Crystal  Method  Remark  W_sep [J/m2]
B₄C(010) [Cm] with a WSi₂(101) [I4/mmm] overlayer  r²SCAN+rVV10  this method failed a lab check: work of separation  2.77